Computed values

* half-Heusler MnPtSn [F4̄3m]: r²SCAN absolute DOS spin polarization at EF 26 %